Computed values

crystal; symmetry; system; method; remark; largest eigenvalue of the on-site force-constant matrix (all other atoms held fixed) [eV/Å²]; second-largest eigenvalue of the single-atom Hessian (all other atoms frozen) [eV/Å²]; on-site force constant along the softest direction (all other atoms fixed) [eV/Å²]
4H-SiC; P63mc; Mg on Si's site, 4H polytype, charge -2, C3v symmetry, atom: the defect's Mg, with 4 C as neighbours; r2SCAN; -; 14.9; 14.8; 13.3
Si; -; B_Si-Feᵢ complex, charge 0, C3v symmetry, atom: the defect's B, with 4 Si and 1 Fe as neighbours; r2SCAN; further local modes may be missing; 14.8; 10.1; 9.94
beta-Si3N4; P63/m; Mg on Si's site, charge -2, Cs symmetry, atom: the defect's Mg, with 4 N as neighbours; r2SCAN; -; 21.4; 18.2; 15.7
α-quartz O₂Si; P3₂21; S_O-Fᵢ complex, charge 0, C1 symmetry, atom: the defect's F, with 1 Si as neighbours; r2SCAN; -; 36.0; 5.79; 4.75